Calculations on Nb6PdGa (Pm-3) with AM05 yield an average DOS within approximately ±0.4 eV of the Fermi level of 1.226 states/eV per atom.
Calculations on CaSn2Te3 (Immm, #71) with GGA-PBEsol (remark: without LO-TO splitting) yield a highest Γ-point phonon frequency of 173 cm-1.
Calculations on Ru2Ni3Pt5Pd2 (Imm2, #44) with HSE12 (remark: doubtful: the cells may be in different spin or electronic states, so their differences needn't come from the stated change) yield an average DOS within approximately ±0.4 eV of the Fermi level of 0.443 states/eV per atom.
Calculations on RbKScSbTe4 (P2/m, #10) with GGA-PBEsol yield a ΔHf of -0.87 eV per atom.
With HSE06, we obtain for the vacancy-ordered double perovskite rubidium hexachlorozirconate(111) surface (thickness t = 5.8 Å) a mean nearest-neighbor separation of 2.682 Å, a separation of the film's two opposite outermost atomic planes of 2.832 Å and a separation of the closest pair of atoms of 2.470 Å.
Calculations on the Rb2CaZn2Se4(010) surface (C2/m, #12) (thickness t = 6.2 Å) with HISS yield an electron affinity χ of 2.66 eV.
With r²SCAN, we obtain for the neutral Si vacancy (site 1 of 8) in TiV2WSi8 (P2, #3) (36-atom simulation cell, with respect to the elemental phases) a formation enthalpy of 1.53 eV.
With GFN1-xTB (tight binding), we obtain for rock-salt TiN (Fm-3m) an isotropic aggregate VP of 8.131 km s⁻¹, a transverse wave speed cT in a polycrystalline solid of 4.256 km s⁻¹ and a Debye temperature from elastic wave velocities of 676.8 K. Measurements on it find a longitudinal speed of sound of 9.4 km/s (Brillouin scattering), a transverse speed of sound of 5.72 km/s (Brillouin scattering) and a Debye temperature of 636 K (B1, calorimetric, computed per mole of metal atoms only, low-temperature specific heat).
With vdW-DF2, we obtain for SnSbAs2 (R3m, #160) (remark: doubtful: it relaxed to a cell whose proportions differ from the given one's by over 8%) an average DOS within approximately ±0.4 eV of the Fermi level of 0.551 states/eV per atom.
With r²SCAN, we obtain for TiTaAl (P6_3/mmc, #194) a volume of 16.6 Å3/atom.
Calculations on the TbCo2B2(100) surface (I4/mmm, #139) (thickness t = 3.5 Å) with PBEsol+DMFT (remark: not the ground state) yield a max. long-lived d moment (PM state) of 0.424 μB, a maximum instantaneous local moment of a d shell of 1.482 μB and an effective mass enhancement of 1.536.
Calculations on the ErH3O3(0001) surface (P6_3/m, #176) (thickness t = 7.0 Å) with r²SCAN (remark: not the ground state; doubtful: the reference from which the result counts may be unsound) yield a surface energy per unit area of 0.32 J/m^2.
With r²SCAN+SOC, we obtain for SnSi5C4Ge2 (Pm, #6) an average DOS within approximately ±0.4 eV of the Fermi level of 0.150 states/eV per atom.
With r²SCAN+SOC, we obtain for W substituting for Mo in Mo3Al2C (P4132) (1 in 12) an average DOS within approximately ±0.4 eV of the Fermi level of 0.619 states/eV per atom.
Calculations on the (010) surface of Ag2GeTe3 (Cmc21) (3.8 Å film) with GGA-PBEsol yield a calculated band gap of 0.97 eV. As measured, bulk Ag2GeTe3 (phase not stated) has a band gap of 0.25 eV (electrical).
With PBE0, we obtain for the neutral Ag vacancy in LiSr2AgO4 (P4/mmm, #123) (supercell size: 32 atoms) (remark: doubtful) a calculated max. energy gap near EF of 1.789 eV.
Calculations on a neutral Zr-on-Ag antisite defect in Zr4Ag (I4/mmm, #139) (supercell size: 25 atoms) with OFR2 yield an average DOS within approximately ±0.4 eV of the Fermi level of 1.227 states/eV per atom.
With LDA, we obtain for a sheet of WMo4S4Se6 (Cm) (2 layers) (remark: doubtful) a valence band maximum below the vacuum level of 5.67 eV.
Calculations on a neutral Ba vacancy in BaPtIrGe2 (I-4m2) (25-atom cell, from the pure elements) with r²SCAN+SOC (remark: doubtful: it includes the strain energy of another functional's geometry) yield a formation enthalpy of 2.63 eV.
With MACE-MPA-0 (machine-learned potential), we obtain for ZrCo2As2 (P4/nmm, #129) (remark: without LO-TO splitting) a highest Γ-point phonon frequency of 320 cm-1.
Calculations on Sr4Mg2BiP3 (Cm, #8) with r²SCAN yield an effective mass of electrons of 0.36 m_0.
With vdW-DF, we obtain for the ScPt2Zn(110) surface (P4/mmm, #123) (thickness t = 9.3 Å) an average DOS within approximately ±0.2 eV of the Fermi level of 0.396 states/eV per atom.
Calculations on the Rb2TiCl4Br2(100) surface (I4/mmm, #139) (thickness t = 14.3 Å) with HISS yield a valence band maximum below the vacuum level of 8.05 eV.
With HSE06, we obtain for the neutral Zr vacancy (next to 1 Hf, 12 Zn and 3 Zr) in HfZr3Zn8 (P3m1, #156) (supercell size: 36 atoms) an average DOS within approximately ±0.4 eV of the Fermi level of 0.683 states/eV per atom.